First-principles data

Task: estimate the r²SCAN shifted to the HSE06 gap result for FrK(ClO₄)₂ in R-3m, #166.
Answer: n_∞ 1.56, ε_inf 2.42, refractive index at a wavelength of 589 nm 1.57, long-wavelength refractive-index anisotropy 0.004, optical birefringence at 589 nm 0.004 and V_d 78

Q: What does r²SCAN+rVV10 shifted to the HSE06 gap give for Gd₂CI₂ in P-3m1, #164?
A: The n_∞ is 2.87, the ε_inf is 8.22, the refractive index at a wavelength of 589 nm is 2.72, the long-wavelength refractive-index anisotropy is 0.319, the optical birefringence at 589 nm is 0.439 and the direct-transition absorption onset at α = 1 × 10⁴ cm⁻¹ is 1.31 eV.

Q: What does r²SCAN+rVV10 shifted to the HSE06 gap give for BaAg₂PbCl₆ in R3, #146?
A: The n_∞ is 1.90, the ε_inf is 3.63, the refractive index at a wavelength of 589 nm is 1.95, the long-wavelength refractive-index anisotropy is 0.051, the optical birefringence at 589 nm is 0.058 and the V_d is 28.

Task: estimate the r²SCAN shifted to the HSE06 gap result for CsLiSi2O5 in P21.
Answer: n_∞ 1.60, ε_inf 2.55, refractive index at a wavelength of 589 nm 1.61, long-wavelength refractive-index anisotropy 0.009, optical birefringence at 589 nm 0.009 and V_d 74

Q: What does r²SCAN shifted to the HSE06 gap give for Hf₃Pd₃Sb₄ in I-43d, #220?
A: The n_∞ is 5.01, the ε_inf is 25.1, the refractive index at a wavelength of 589 nm is 5.06, the direct-transition absorption onset at α = 1 × 10⁴ cm⁻¹ is 1.29 eV, the calculated E_onset − E_g is 0.32 eV and the direct-transition absorption onset at α = 10 × 10⁴ cm⁻¹ is 1.40 eV.

Q: What does r²SCAN shifted to the HSE06 gap give for Ag5BiF8 in I-4?
A: The n_∞ is 1.88, the ε_inf is 3.52, the refractive index at a wavelength of 589 nm is 1.92, the long-wavelength refractive-index anisotropy is 0.015, the optical birefringence at 589 nm is 0.019 and the V_d is 24.

Task: estimate the r²SCAN shifted to the HSE06 gap+SOC result for Na₂MgPo₂ in Ibam, #72.
Answer: n_∞ 2.54, ε_inf 6.43, refractive index at a wavelength of 589 nm 2.83, long-wavelength refractive-index anisotropy 0.055, optical birefringence at 589 nm 0.047 and direct-transition absorption onset at α = 1 × 10⁴ cm⁻¹ 1.30 eV

Q: What does r²SCAN shifted to the HSE06 gap give for Sr₂MgN₂ in Ibam, #72?
A: The n_∞ is 2.35, the ε_inf is 5.52, the refractive index at a wavelength of 589 nm is 2.56, the long-wavelength refractive-index anisotropy is 0.109, the optical birefringence at 589 nm is 0.297 and the direct-transition absorption onset at α = 1 × 10⁴ cm⁻¹ is 2.13 eV.

Q: What does r²SCAN shifted to the HSE06 gap give for Sr₃Ge₂O₇ in I4/mmm, #139?
A: The n_∞ is 1.92, the ε_inf is 3.67, the refractive index at a wavelength of 589 nm is 1.95, the long-wavelength refractive-index anisotropy is 0.011, the optical birefringence at 589 nm is 0.012 and the V_d is 36.

Task: estimate the r²SCAN shifted to the HSE06 gap result for ordered Rb₀.₂₅Li₀.₇₅TaO₃ in Im-3, #204.
Answer: n_∞ 2.15, ε_inf 4.60, refractive index at a wavelength of 589 nm 2.21, V_d 24, direct-transition absorption onset at α = 1 × 10⁴ cm⁻¹ 4.52 eV and calculated E_onset − E_g 0.09 eV

Q: What does r²SCAN+rVV10 shifted to the HSE06 gap give for AlPS₄ in P2₁/c, #14?
A: The n_∞ is 2.18, the ε_inf is 4.77, the refractive index at a wavelength of 589 nm is 2.26, the long-wavelength refractive-index anisotropy is 0.102, the optical birefringence at 589 nm is 0.117 and the V_d is 21.

Task: estimate the r²SCAN shifted to the HSE06 gap result for Na₂Ni₂ZrS₄ in P-1, #2.
Answer: n_∞ 3.44, ε_inf 11.8, refractive index at a wavelength of 589 nm 3.11, long-wavelength refractive-index anisotropy 1.437, optical birefringence at 589 nm 1.087 and direct-transition absorption onset at α = 1 × 10⁴ cm⁻¹ 0.87 eV